{"formula": "As dangling bond (backed by three Ga) with added OH near the interface of HfO2 on GaAs(110)", "case": "depth 1.1 Å in GaAs, interface 2 = lower (110) GaAs face meeting HfO2", "xc": "r2SCAN", "remark": "one site in one model; the site was built around H, so may be tight; a lower structure may be missing; the passivant also bonds to other atoms; its depth differs with its charge; not checked against measurements", "BE relative to a free OH radical (positive = bound), charge state 0 initial and final [eV]": 3.18}
{"formula": "Ge dangling bond (backed by three O) with added OH near the interface of nitrided GeO2 on Ge(001)", "case": "5.1 Å into the a-GeO2 from interface 1", "xc": "HSE06", "remark": "one site in one model; the defect moves or rebonds away from this site; the site was built around H, so may be tight; a lower structure may be missing; not checked against measurements", "OH removal energy to a free OH radical with EF at the germanium valence-band maximum [eV]": 4.06, "binding energy (positive if bound) relative to a free OH radical, Fermi level at mid-gap of Ge [eV]": 4.39}